Compound  Space group  System  Method  Remark  Result  experiment
Cl1 O1 Ti1  -  nanosheet  r2SCAN  -  work function 5.15 eV  -
Mo2 Se2 Ta1 Te4  P3m1  -  SCAN  doubtful: it includes the strain energy of another functional's geometry  formation energy per atom -0.47 eV/atom  -
Cu2 O5 Se2 Sr3 Y2  I4/mmm  -  SevenNet-l3i5 (machine-learned potential)  -  lowest Γ-point phonon frequency excluding acoustic modes (imaginary reported as negative) -113.1 cm⁻¹  -
Co1 Ge1 Mn1 Rh1  F-43m  -  HSE06  -  elastic stiffness c44 104.2 GPa; largest atomic spin magnetic moment 3.956 μ_B; ν<sub>VRH</sub> 0.295; longitudinal wave velocity of the polycrystalline aggregate 5.364 km s⁻¹; speed of sound (shear waves, polycrystal) 2.894 km s⁻¹; θ<sub>D</sub> from elastic constants 407.6 K  -
Co2 Pt1 W1  I-4m2  treated as non-magnetic  r2SCAN  -  near-Fermi-level density of states (DOS, window half-width ≈ 0.4 eV) 1.159 states/eV per atom  -
B2 CoGa  Pm-3m  +3.6% uniaxial strain along [001]  SCAN  -  Fermi-surface average of v<sub>F</sub> 2.875 10⁵ m/s; energy relative to the unstrained structure 6.022 meV atom⁻¹; uniaxial tensile stress (negative in compression) 3.697 GPa  -
C1 In1 Ti1 W1  P6<sub>3</sub>mc  -  SevenNet-0 (machine-learned potential)  -  lowest Γ-point phonon frequency excluding acoustic modes (imaginary reported as negative) 40.75 cm⁻¹  -
Al5 Pd3 Ru3 Sn1  Cmm2  ε<sub>biax</sub> = -0.5% in the (001) plane  MACE-MPA-0 (machine-learned potential)  -  cell volume per atom 14.5 Å^3/atom  -
Al2 Co1 Pt1  R3  -  PBEsol  -  formation energy per atom -0.73 eV/atom  -
Ag2 Mg3 P2 S1  P4/mmm  at a pressure of 12 GPa  PET-OMAD-S (machine-learned potential)  -  cell volume per atom 15.6 Å^3/atom  -
Al1 As4 B3  R3m  with the lattice vectors of AlB<sub>3</sub>P<sub>4</sub>  LDA  -  near-Fermi-level density of states (DOS, window half-width ≈ 0.2 eV) 0.099 states/eV per atom  -
GeSi2C2Sn  I-4m2  -  LDA  doubtful: it includes the strain energy of another functional's geometry  formation energy per atom 0.49 eV/atom  -
Cl6 Na2 Os1  R-3  ε<sub>biax</sub> = -0.5% in the (0001) plane  optPBE-vdW  -  largest atomic spin magnetic moment 1.453 μ_B; energy relative to the unstrained structure 0.340 meV atom⁻¹; ⟨σ<sub>∥</sub>⟩ (tension positive) -0.221 GPa  -
Ag1 Al1 Ge1 S4  I-4  uniaxial [001] strain of -2%  SCAN0  -  theoretical energy gap 4.14 eV  -
B1 YN  -  -  MS2  -  formation energy per atom -1.86 eV/atom  formation enthalpy -301 kJ/mol (298 K)
UCo2Ni2In  Pm  -  HSE06  doubtful: it includes the strain energy of another functional's geometry  energy per atom referenced to the Imm2 atomic arrangement -7.711 meV atom⁻¹  -
Mo1 Nb1 S6 W1  Cm  -  optPBE-vdW  doubtful: it includes the strain energy of another functional's geometry  formation energy per atom -1.05 eV/atom  -
ordered InTe<sub>0.5</sub>S<sub>0.5</sub>  Ima2  ε<sub>biax</sub> = +1.2% in the (001) plane  r2SCAN  -  cell volume per atom 30.3 Å^3/atom  -
Cd1 Pb2 S4 Sn1  C2/m  -  r2SCAN  -  cell volume per atom 24.5 Å^3/atom  -
ordered Hf<sub>0.5</sub>Ti<sub>0.5</sub>S<sub>1.5</sub>Se<sub>0.5</sub>  Pm  -  r²SCAN+rVV10  -  theoretical E<sub>g</sub>^dir 0.479 eV  -
Au2 Ba1 Ge1 S2 Se2  P2<sub>1</sub>2<sub>1</sub>2  with the lattice vectors of SrAu<sub>2</sub>GeS<sub>2</sub>Se<sub>2</sub>  M06-2X  -  theoretical energy gap 3.94 eV  -
Na1 O8 Sc1 W2  P-3m1  with the lattice vectors of NaAlW<sub>2</sub>O<sub>8</sub>  HSE06  -  strong optical absorption onset E<sub>onset</sub> at 10 μm⁻¹ 6.107 eV; optical reflectance for 589 nm light 9.097 %; refractive index at 589 nm 1.864; absorption index k at 589 nm 0.000; refractive index at 193 nm 2.646; absorption index k at 193 nm 0.326  -
C<sub>9</sub>H<sub>7</sub>As<sub>3</sub>  P-1  -  CAM-B3LYP  -  theoretical E<sub>g</sub>^dir 4.136 eV  -
Br6 Pd1 Sr1  R-3  uniaxial [1-100] strain of +1%  r2SCAN  -  energy relative to the unstrained structure 0.132 meV atom⁻¹; uniaxial tensile stress (negative in compression) 0.169 GPa  -